{"formula": "ordered Mg0.5Hg0.25Cd0.25S", "sg": "I-42m", "case": "N-for-S substitution", "xc": "r2SCAN with HSE06 band edges", "unpaired electrons (charge 0)": 1}
{"formula": "LiMg2RuH7", "sg": "P63/mmc", "case": "holes", "xc": "HSE06 with spin–orbit coupling", "remark": "The holes are so heavy that they may hop rather than move in bands, which the calculation assumes", "Seebeck coefficient at 900 K (doping 1e+18 per cm³) [μV/K]": 889, "Seebeck coefficient at 900 K (doping 1e+19 per cm³) [μV/K]": 691, "Seebeck coefficient at 900 K (doping 1e+20 per cm³) [μV/K]": 493, "Seebeck coefficient at 900 K (doping 1e+21 per cm³) [μV/K]": 295}
{"formula": "Ti4MnSb2", "sg": "I4/mcm", "xc": "r2SCAN with spin–orbit coupling", "orbital moments (spins along c, Ti) [μB]": -0.012, "orbital moments (spins along c, Mn) [μB]": 0.010, "orbital moments (spins along c, Sb) [μB]": 0.003, "orbital moments (spins along a, Ti) [μB]": -0.012, "orbital moments (spins along a, Mn) [μB]": 0.007, "orbital moments (spins along a, Sb) [μB]": 0.004}
{"formula": "Fe2Zn", "sg": "P-3m1", "xc": "r2SCAN with spin–orbit coupling", "magnetic anisotropy constant [MJ/m³]": 0.13, "magnetic anisotropy energy [meV per magnetic atom]": 0.015, "magnetic anisotropy field [T]": 0.21, "magnetic hardness parameter": 0.27, "bound on the energy product [kJ/m³]": 221}
{"formula": "coesite (silica)", "case": "C-for-O substitution, 8f site at (0.23, 0.35, 0.67)", "xc": "r2SCAN with HSE06 band edges", "remark": "further charges may be stable", "transition level above valence band (+2/+1) [eV]": 0.73}
{"formula": "La3RhPt", "sg": "P21/m", "xc": "r²SCAN", "field gradient Vzz (Pt) [×10²¹ V/m²]": 12.1, "field gradient's asymmetry (Pt)": 0.54}
{"formula": "Ag6W3O8(TeO3)4", "sg": "C2/c", "case": "Mn-for-Te substitution, Wyckoff site 8f, x = 0.08, y = 0.36, z = 0.04, chemical potentials fixed by the decomposition phases", "xc": "r2SCAN with HSE06 band edges", "formation energy with Fermi level at valence band top (charge +3) [eV]": 0.37, "formation energy with Fermi level at valence band top (charge +2) [eV]": 0.70, "formation energy with Fermi level at valence band top (charge +1) [eV]": 1.41, "formation energy with Fermi level at valence band top (charge 0) [eV]": 2.22, "formation energy with Fermi level at valence band top (charge -1) [eV]": 4.02}
{"formula": "C17H15N3O4S", "sg": "P-1", "case": "Cl-for-O substitution, site multiplicity 2, Wyckoff letter i, coordinates 0.48, 0.56, 0.74", "xc": "r2SCAN+rVV10 with HSE06 band edges", "transition level below conduction band (0/-1) [eV]": 0.42}